## SiHI adsorbed on Co/Si-terminated CoSi(100)
rev-vdW-DF2 results
remark: a bond is so stretched that an adsorbate may be little more than its pieces
nearest-neighbour Si_ads–Co_surf distance: 2.32 Å
shortest Si_ads–Si_surf distance: 2.54 Å
nearest-neighbour H_ads–Co_surf distance: 1.55 Å
nearest-neighbour I_ads–Co_surf distance: 2.57 Å
intramolecular Si–I bond length of the adsorbed species: 2.88 Å

## SiH2(NEt2)2 adsorbed on bare CoSi2(111), ending in a Si-Co-Si trilayer, coverage 0.91 per nm², intact
r2SCAN+rVV10 results
remark: partly dissociated, with a bond stretched by over 18%; at best metastable, as a reacted form is lower in r2SCAN+rVV10
shortest interfacial Si-Co bond, adsorbate Si to substrate Co: 2.33 Å
shortest interfacial N-Si bond, adsorbate N to substrate Si: 1.86 Å
largest Si-N bond length change, adsorbed minus free molecule: 0.366 Å
largest C-N bond length change, adsorbed minus free molecule: 0.032 Å
largest Si-H bond length change, adsorbed minus free molecule: -0.011 Å